Task: estimate the r2SCANh result for Ga8TaNb7O32 in Cm.
Answer: V/N 12 Å^3/atom

Task: estimate the r2SCAN result for the (102) surface plane of tetragonal Zr4CuSi (zirconium copper silicide) in P4/mcc, no. 124.
Answer: surface energy γ 2.0 J/m²

Task: estimate the r2SCAN+rVV10 result for Nd2Al3Ge in Pmm2.
Answer: elastic shear modulus 58 GPa and elastic modulus (E) 139 GPa

Task: estimate the r2SCAN result for RbTiWO5F in Ima2.
Answer: D_calc 5.10 g/cc, energy relative to competing phases 31 meV per atom and cohesive energy of the solid 5.98 eV/atom

Q: What does the study of a defect (r2SCAN, against HSE06's band edges) give for the point defect F_i in anosovite-type Ta3N5?
A: The defect formation energy (DFE) with EF at the center of the band gap, under defect-favoring growth conditions is 1.94 eV and the midgap interstitial formation energy E_form relative to the elemental phase is -1.88 eV.

Q: What does r2SCAN give for A15 Nb3Sn(100) surface (remark: on (100), next to Nb)?
A: The energy barrier for CH4 dissociation from the molecularly adsorbed state (r²SCAN) is 0.27 eV, the dissociative adsorption barrier of gas-phase CH4 (r2SCAN) is 0.036 eV, the r2SCAN dissociative adsorption energy of CH4 (adjacent fragments) is -1.61 eV and the r2SCAN transition-state energy for CH4 dissociation is 0.04 eV.

Task: estimate the r2SCAN result for monoclinic Mn2P5O16 in P2/c, no. 13.
Answer: D_calc 2.83 g/cc, energy relative to competing phases 10 meV per atom and cohesive energy of the solid 5.23 eV/atom

Q: What does r2SCAN+rVV10 give for orthorhombic BiInS3 (bismuth indium sulfide) in Pnma, no. 62?
A: The V/N is 24 Å^3/atom.